First-principles data

Task: estimate the r2SCAN+rVV10 result for a free-standing (-111) slab of monoclinic (P21/c) ZrO2 with 5 cation layers (surface peroxide formed by adding 4 O to each face of the 44 Å² cell) (remark: the same calculation in HSE06 missed its lab check; the k-mesh can miss a band edge).
Answer: ionisation energy (from the bulk band edge, mean of both faces) 8.81 eV

Task: estimate the r²SCAN result for B at the hcp Ru (21-31) twin grain boundary (A = 0.93 nm² per solute) (remark: this method missed its lab check).
Answer: segregation energy from an interstitial site in bulk Ru (negative if bound) (most stable site) -2.27 eV

Q: What does r2SCAN+rVV10 give for P21/c Hf0.75Zr0.25O2 with 12.5% of the cations replaced by La, charge-balanced by O vacancies at 3.12% site concentration (stress-free, Hf21Zr7La4O62 SQS supercell, one configuration)?
A: The effective coordination number of O is 3.3 and the mean bond length of O is 2.141 Å.

Q: What does HSE06-D3//r2SCAN+rVV10 give for atomic F adsorbed on amorphous SiO2 with 2.1 OSiMe3 and 2.1 OH per nm² (coverage 0.69 per nm²) (remark: not checked against measurements; one small patch, and a learned potential made the glass; the surface is metastable, as it has a lower form; at best metastable, as a reacted form is lower in r2SCAN+rVV10; a bond of the surface opens)?
A: The adsorption energy (negative if bound) is -1.49 eV and the adsorption energy (against half a free F2 molecule) is -0.71 eV.

Task: estimate the harmonic transition-state theory on rev-vdW-DF2 result for the elementary step Al(C2H5)3Cl* + TiCl3* → Al(C2H5)2Cl* + Ti(C2H5)Cl3* on Al-terminated Al3Ti(110) (remark: this method missed its lab check on barriers).
Answer: log10 of the forward rate constant in s⁻¹ (200 °C, per site at unit coverages) 8.2, log10 of the forward rate constant in s⁻¹ (300 °C, per site at unit coverages) 8.8, log10 of the forward rate constant in s⁻¹ (400 °C, per site at unit coverages) 9.2 and log10 of the backward rate constant in s⁻¹ (300 °C, per site at unit coverages) 4.2

Q: What does RPBE//r2SCAN+rVV10 give for the ligand transfer F* + TiCl4 → Cl* + TiFCl3, which hands Cl to a top Zn atom (originally bonded to 4 F and 1 O) on fluorinated wz-ZnO(10-10), 11.9 F nm⁻² (cell area 1.34 nm²) (remark: r2SCAN+rVV10 missed its lab check on barriers; a higher saddle may lie on the way; a ligand has nearly transferred in the adsorbed state; a lower path may exist; the barrier may be largely the molecule's release from another site; the saddle covers only part of the step; the surface is metastable, as it has a lower form)?
A: The activation barrier (from the adsorbed state) is -0.30 eV.

Task: estimate the r²SCAN result for an O vacancy (charge +1; the missing O was bonded to 2 In and 2 Zn; nearest metals In at 1.9 Å, Zn at 2.2 Å, In at 2.3 Å, Zn at 2.6 Å and In at 3.4 Å) in amorphous In-Ga-Zn oxide (In:Ga:Zn = 4:2:3) (remark: not checked against measurements; a learned potential made the glass; this form is never the stable one in HSE06).
Answer: standard deviation of the whole ESR pattern from In, Ga and H hyperfine splittings 278.5 mT, standard deviation of the whole ESR pattern from In, Ga and H hyperfine splittings (without the nucleus that adds most) 116.7 mT and participation ratio of the spin (as a share of a cell of about 170 atoms) 0.055

Q: What does PBE0-D3(BJ)//ωB97X-D3(BJ) give for the gas-phase dissociative ionization e⁻ + MoCp2F2 → MoCpF2 + Cp⁺ + 2 e⁻ (remark: not checked against measurements; a ground state's spin is unsure)?
A: The thermochemical threshold energy at 0 K is 10.63 eV.

Task: estimate the ωB97M-V//ωB97X-D3(BJ) result for the dissociation of NbH5⁻ into NbH4⁻ and H in the gas phase (remark: not checked against measurements).
Answer: dissociation energy at 0 K 2.32 eV

Q: What does CCSD(T)//ωB97X-D3(BJ) give for the gas-phase dissociation GeF2(NH2)2 → GeF(NH2)2 + F (remark: not checked against measurements)?
A: The bond dissociation energy at 0 K is 5.69 eV.

Q: What does r²SCAN give for an In atom (bonded to 5 O; 3.54 Å from the defect) at an O vacancy (charge 0; the missing O was bonded to 2 In, 1 Ga and 1 Zn; nearest metals Ga at 1.6 Å, In at 1.8 Å, Zn at 2.3 Å, In at 2.7 Å and In at 3.5 Å) in a-InGaZnO (In:Ga:Zn = 5:1:6) (remark: such values missed their lab check, which had only other elements; a learned potential made the glass; the sign means little, as η is near 1)?
A: The quadrupole coupling C_Q of ¹¹⁵In is -133 MHz and the field-gradient asymmetry η is 0.97.

Task: estimate the optB88-vdW//rev-vdW-DF2 result for the reaction Ti(N(CH3)2)(Cp)* → Ti(Cp)* + N(CH3)2* on Si-terminated C49-TiSi2(021) (axes a < c < b) (remark: this method puts whole depositions too far uphill).
Answer: reaction energy (each species adsorbed separately) -0.81 eV

Q: What does r2SCAN+rVV10//rev-vdW-DF2 give for C2H5 adsorbed on the Ni/Si-terminated NiSi(111) surface (remark: the same calculation in rev-vdW-DF2 missed its lab check)?
A: The formation energy (against CH4(g) and H2(g)) is 0.15 eV.

Q: What does rev-vdW-DF2 give for an antiparallel bilayer of CdI2-type PbCl2 on InSe in AbbA CbA stacking (atomic planes listed from the bottom, A/B/C for anions, layers strained to share one in-plane unit cell) (remark: not checked against measurements; sensitive to the choice of valence shells)?
A: The energy relative to AbbA BaC stacking is -0.83 meV per unit cell and the interlayer spacing between the facing atomic planes is 2.915 Å.

Task: estimate the r²SCAN result for an O atom (bonded to 2 In and 1 Ga; to 2 In, 1 Ga and 1 Zn without the defect; 3.93 Å from the defect) at interstitial H (charge -1; as a hydroxyl; nearest metals Ga at 2.3 Å, In at 2.4 Å, Ga at 2.4 Å, Ga at 2.6 Å and In at 3.0 Å) in amorphous InGaZnO4 (remark: not checked against measurements; a learned potential made the glass; metals trap two of the electrons, and in HSE06 such forms are almost never as stable as charge +1; includes a lasting rearrangement of the glass; without the cell's charged background, about 0.2 eV higher per unit of positive charge; with the core hole its sign may differ).
Answer: initial-state O 1s binding-energy shift (relative to its element's mean in the defect-free film) 0.39 eV and initial-state O 1s binding-energy shift (relative to the same atom without the defect) -0.20 eV

Task: estimate the transition-state theory on optB88-vdW//r2SCAN+rVV10 result for (dimethylamino)trimethylsilane adsorbed on GaN(0001) with 3/4 ML OH and 1/4 ML H2O on the top-layer Ga atoms (supercell area of 1.05 nm²) (remark: not checked against measurements; the polar slab has an unscreened field; the slab has a lower form).
Answer: Arrhenius activation energy of molecular desorption (250 °C) 0.67 eV, log10 of the rate constant of molecular desorption in s⁻¹ (150 °C) 9.8, log10 of the rate constant of molecular desorption in s⁻¹ (250 °C) 11.4, log10 of the rate constant of molecular desorption in s⁻¹ (350 °C) 12.4 and log10 of the rate constant of molecular desorption in s⁻¹ (450 °C) 13.1